HSE06 (relaxed in HSE06) gives two H sitting in one O vacancy of amorphous In-Ga-Zn oxide having In:Ga:Zn = 2:3:1 (remark: a learned potential made the glass; not checked against measurements) a std. dev. over sites of the min. single-hop barrier height, 2 H on metals → H on metal + OH, q = 0 of 0.59 eV.
HSE06 predicts that interstitial H in loosely packed, low-density amorphous InGaZnO4 (4.75 g/cm³) (remark: a learned potential made the glass; not checked against measurements; in r2SCAN it would probably ionise first at some sites; a larger cell would probably lower r2SCAN's barrier at some sites) has a standard deviation across sites of the minimum activation energy for a single hop of H from a metal to a hydroxyl, in the -1 charge state of 0.43 eV.
HISS predicts that an O vacancy holding two H in amorphous In-Ga-Zn oxide (In:Ga:Zn = 1:3:2) (remark: a learned potential made the glass; not checked against measurements) has a standard deviation of the minimum single-jump activation energy across sites (H hopping among metals, charge 0) of 0.36 eV, a standard deviation across sites of the lowest single-step barrier for H2 formation from two metal-bound H atoms in charge state 0 of 0.19 eV and a std. dev. over sites of the min. single-hop barrier height, 2 H on metals → H on metal + OH, q = 0 of 0.56 eV.
HISS predicts that oxygen vacancy in amorphous indium–gallium oxide (In:Ga atomic ratio 1:5) (remark: a learned potential made the glass; not checked against measurements) has a std. dev. over sites of the lowest single-hop barrier for the vacancy to move, charge +2 of 0.52 eV.
r2SCAN predicts that H_i in a-In-Ga-O (In:Ga = 1:2) (remark: a learned potential made the glass; not checked against measurements) has a σ over sites of the lowest single-hop barrier, proton hopping to another O, charge +1 of 0.33 eV.
HISS predicts that two H at a single O vacancy site in amorphous In Zn oxide with In and Zn in the atomic ratio 1:2 (remark: a learned potential made the glass; not checked against measurements) has a standard deviation of the minimum single-jump activation energy across sites (H hopping among metals, charge 0) of 0.35 eV.
DD-PBE0 gives an O vacancy in amorphous In-Ga oxide (In:Ga = 1:1) (remark: a learned potential made the glass; not checked against measurements; in r2SCAN it would probably ionise first at most sites; a larger cell would probably lower r2SCAN's barrier at most sites) a std. dev. over sites of the lowest single-hop barrier for the vacancy to move, charge 0 of 0.63 eV.
DD-PBE0 predicts that an O vacancy holding one H in amorphous In-Ga-Zn oxide (In:Ga:Zn = 4:2:3) (remark: a learned potential made the glass; not checked against measurements; in r2SCAN it would probably ionise first at some sites) has a standard deviation across sites of the minimum activation energy for a single hop of H from a metal to a hydroxyl, in the +1 charge state of 0.22 eV and a standard deviation of the minimum single-jump activation energy across sites (H hopping among metals, charge +1) of 0.58 eV.
DD-PBE0 predicts that one H substituting for O in amorphous In-Ga-Zn oxide (In:Ga:Zn = 1:1:2) (remark: a learned potential made the glass; not checked against measurements) has a standard deviation across sites of the minimum activation energy for a single hop of H from a metal to a hydroxyl, in the +1 charge state of 0.33 eV and a standard deviation of the minimum single-jump activation energy across sites (H hopping among metals, charge +1) of 0.76 eV.
r2SCAN predicts that a substitutional H on an O site in amorphous indium zinc oxide (In/Zn = 5/1) (remark: a learned potential made the glass; not checked against measurements; in r2SCAN it would probably ionise first at some sites) has a standard deviation across sites of the minimum activation energy for a single hop of H from a metal to a hydroxyl, in the +1 charge state of 0.33 eV.
DD-PBE0 predicts that two H at a single O vacancy site in amorphous In Zn oxide with In and Zn in the atomic ratio 1:5 (remark: a learned potential made the glass; not checked against measurements; a larger cell would probably lower r2SCAN's barrier at most sites) has a std. dev. over sites of the min. single-hop barrier height, 2 H on metals → H on metal + OH, q = 0 of 0.36 eV.
DD-PBE0 predicts that H_i in a-Ga-Zn-O (Ga:Zn = 5:1) (remark: a learned potential made the glass; not checked against measurements) has a σ over sites of the lowest single-hop barrier, proton hopping to another O, charge +1 of 0.24 eV, a standard deviation of the minimum single-jump activation energy across sites (H hopping among metals, charge -1) of 0.35 eV and a standard deviation across sites of the minimum activation energy for a single hop of H from a metal to a hydroxyl, in the -1 charge state of 0.35 eV.
HSE06 (relaxed in HSE06) predicts that one H substituting for O in amorphous Ga2O3 (remark: a learned potential made the glass; not checked against measurements) has a standard deviation across sites of the minimum activation energy for a single hop of H from a metal to a hydroxyl, in the +1 charge state of 0.34 eV and a standard deviation of the minimum single-jump activation energy across sites (H hopping among metals, charge +1) of 0.59 eV.
HISS gives two H at a single O vacancy site in amorphous Ga Zn oxide with Ga and Zn in the atomic ratio 1:2 (remark: a learned potential made the glass; not checked against measurements) a standard deviation of the minimum single-jump activation energy across sites (H hopping among metals, charge 0) of 0.45 eV, a std. dev. over sites of the min. single-hop barrier height, 2 H on metals → H on metal + OH, q = 0 of 0.30 eV and a standard deviation across sites of the lowest single-step barrier for H2 formation from two metal-bound H atoms in charge state 0 of 0.49 eV.
HSE06 (relaxed in HSE06) predicts that H_i in a-Ga-Zn-O (Ga:Zn = 2:1) (remark: a learned potential made the glass; not checked against measurements; in r2SCAN it would probably ionise first at some sites) has a standard deviation of the minimum single-jump activation energy across sites (H hopping among metals, charge -1) of 0.29 eV.
HSE06 gives interstitial H in a non-crystalline In-Ga-Zn mixed oxide (In:Ga:Zn = 5:1:3 by moles of metal) (remark: a learned potential made the glass; not checked against measurements) a σ over sites of the lowest single-hop barrier, proton hopping to another O, charge +1 of 0.26 eV.
r2SCAN gives V_O in a-In-Ga-Zn-O (In:Ga:Zn = 10:1:1) (remark: a learned potential made the glass; not checked against measurements) a std. dev. over sites of the lowest single-hop barrier for the vacancy to move, charge +2 of 0.25 eV.
DD-PBE0 gives two H sitting in one O vacancy of amorphous In-Ga-Zn oxide having In:Ga:Zn = 4:1:1 (remark: a learned potential made the glass; not checked against measurements; in r2SCAN it would probably ionise first at some sites; a larger cell would probably lower r2SCAN's barrier at most sites) a standard deviation across sites of the lowest single-step barrier for H2 formation from two metal-bound H atoms in charge state 0 of 0.54 eV.
HSE06 (relaxed in HSE06) gives interstitial H in a non-crystalline In-Ga-Zn mixed oxide (In:Ga:Zn = 2:2:1 by moles of metal) (remark: a learned potential made the glass; not checked against measurements; only 11 of 32 sites gave a value; in r2SCAN it would probably ionise first at some sites; a larger cell would probably lower r2SCAN's barrier at most sites) a standard deviation across sites of the minimum activation energy for a single hop of H from a metal to a hydroxyl, in the -1 charge state of 0.24 eV.
r2SCAN gives two H sitting in one O vacancy of amorphous In-Ga-Zn oxide having In:Ga:Zn = 1:2:1 (remark: a learned potential made the glass; not checked against measurements) a std. dev. over sites of the min. single-hop barrier height, 2 H on metals → H on metal + OH, q = 0 of 0.22 eV and a standard deviation of the minimum single-jump activation energy across sites (H hopping among metals, charge 0) of 0.44 eV.
HSE06 (relaxed in HSE06) gives H_i in a-In-Zn-O (In:Zn = 1:3) (remark: a learned potential made the glass; not checked against measurements; only 7 of 28 sites gave a value; in r2SCAN it would probably ionise first at some sites; a larger cell would probably lower r2SCAN's barrier at most sites) a standard deviation across sites of the minimum activation energy for a single hop of H from a metal to a hydroxyl, in the -1 charge state of 0.38 eV.
DD-PBE0 predicts that one H substituting for O in amorphous In-Ga-Zn oxide (In:Ga:Zn = 1:1:4) (remark: a learned potential made the glass; not checked against measurements; in r2SCAN it would probably ionise first at some sites) has a standard deviation across sites of the minimum activation energy for a single hop of H from a metal to a hydroxyl, in the +1 charge state of 0.19 eV and a standard deviation of the minimum single-jump activation energy across sites (H hopping among metals, charge +1) of 0.66 eV.
HSE06 (relaxed in HSE06) gives interstitial H in amorphous In-Zn oxide (In:Zn = 1:1) (remark: a learned potential made the glass; not checked against measurements) a σ over sites of the lowest single-hop barrier, proton hopping to another O, charge +1 of 0.29 eV.
HSE06 (relaxed in HSE06) gives an O vacancy holding one H in amorphous In-Ga-Zn oxide (In:Ga:Zn = 1:3:6) (remark: a learned potential made the glass; not checked against measurements) a standard deviation across sites of the minimum activation energy for a single hop of H from a metal to a hydroxyl, in the +1 charge state of 0.32 eV and a standard deviation of the minimum single-jump activation energy across sites (H hopping among metals, charge +1) of 0.57 eV.
r2SCAN predicts that two H at a single O vacancy site in amorphous In Ga oxide with In and Ga in the atomic ratio 2:1 (remark: a learned potential made the glass; not checked against measurements; only 4 of 8 sites gave a value; in r2SCAN it would probably ionise first at some sites) has a std. dev. over sites of the min. single-hop barrier height, 2 H on metals → H on metal + OH, q = 0 of 0.30 eV.
DD-PBE0 gives missing oxygen atom in the amorphous In2O3 network (remark: a learned potential made the glass; not checked against measurements; only 4 of 28 sites gave a value; in r2SCAN it would probably ionise first at most sites; a larger cell would probably lower r2SCAN's barrier at most sites) a std. dev. over sites of the lowest single-hop barrier for the vacancy to move, charge 0 of 0.80 eV.
HISS predicts that H_i in a-Ga-Zn-O (Ga:Zn = 1:1) (remark: a learned potential made the glass; not checked against measurements) has a σ over sites of the lowest single-hop barrier, proton hopping to another O, charge +1 of 0.32 eV.
HISS predicts that interstitial H in a non-crystalline In-Ga-Zn mixed oxide (In:Ga:Zn = 2:1:2 by moles of metal) (remark: a learned potential made the glass; not checked against measurements; only 4 of 28 sites gave a value; in r2SCAN it would probably ionise first at some sites; a larger cell would probably lower r2SCAN's barrier at most sites) has a standard deviation across sites of the minimum activation energy for a single hop of H from a metal to a hydroxyl, in the -1 charge state of 0.23 eV.